Calculated properties

L12 Al₃Ti, substitutional Nb on the Al site, on 1 of 24 sublattice sites | DFT (PBEsol) | substitution energy: 0.0 eV
Nb₁₂VTaZr₂ (space group Imm2) | DFT (PBEsol) | density of states within about 0.4 eV of the Fermi level: 1.461 states/eV per atom | shear modulus (Hill average): 30.16 GPa | Young's modulus (Hill average): 85.33 GPa | highest zone-centre vibration of the computed cell: 220.3 cm⁻¹ | energy of mixing from ZrTaNb6 and ZrVNb6 in the Amm2 structure: -0.144 meV/atom | Poisson's ratio (Hill average): 0.415
Al2Ge2O7 (space group P21/c), (010) surface, 4.8 Å film | DFT-LDA | calculated smallest direct gap: 2.979 eV
FeScGe (space group P4/nmm), neutral Sc-on-Ge antisite defect, 24-atom supercell, elemental reference states | HSE06 hybrid DFT (remark: doubtful: it includes the strain energy of another functional's geometry) | defect formation energy: 3.9 eV
LiRbBr₂(100) surface (space group Immm), film 8.5 angstroms in thickness | HSE06 hybrid DFT | mean distance to the nearest neighbour: 2.659 Å | distance between the film's outermost nuclei: 6.564 Å | shortest distance between two atoms: 2.400 Å
Ru₄TbP₁₂ (space group Im3̄), neutral P monovacancy, 34-atom supercell | rMS-RPBEl | density of states within about 0.4 eV of the Fermi level: 0.350 states/eV per atom | spin polarisation near the Fermi level: -43.87 % | net spin moment of the cell: 12.01 μB | largest spin moment on one atom: 5.703 μB
InGa3AsSb3 (space group Pmm2) | SG4 | calculated gap between filled and empty levels: 0.000 eV
Ta₂Ge(100) surface (space group Pnma), film 10.2 angstroms in thickness | DFT (PBEsol) | surface energy: 3.2 J/m2
PtSbSe (space group Pmn2₁) | BEEF-vdW (remark: doubtful: it includes the strain energy of another functional's geometry) | energy of formation: -0.4 eV/atom
SnPtY (space group P6̄2m) | DFT (PBEsol) | bulk modulus: 122 GPa
Ga₂Cu₃Mg(101̄0) surface (space group P6₃/mmc), film 7.2 angstroms in thickness | r2SCAN+rVV10 (remark: doubtful) | density of states within about 0.2 eV of the Fermi level: 0.415 states/eV per atom
BaCuSn (space group C2/m), (010) surface, 8.7 Å film | r2SCAN meta-GGA | surface energy: 0.9 J/m2
Fe₆BGe₂ (space group P6̄2m), neutral Fe monovacancy (13-fold site), 27-atom supercell, elemental reference states | DFT (PBEsol) | defect formation energy: 0.9 eV
CsCl-type RuV, substitutional Mo on the Ru site, on 1 of 16 sublattice sites | optB88-vdW (remark: doubtful: it includes the strain energy of another functional's geometry) | substitution energy: -0.5 eV
GaAcF₆ (space group R3̄m) | DFT (PBEsol) (remark: without LO-TO splitting) | top optical phonon: 570 cm-1
PbO₂ (space group Pnma), substitutional Y on the Pb site, on 1 of 8 sublattice sites | HSE06 hybrid DFT (remark: doubtful: a missing or small moment may come from starting with too little spin, or none) | substitution energy: -5.2 eV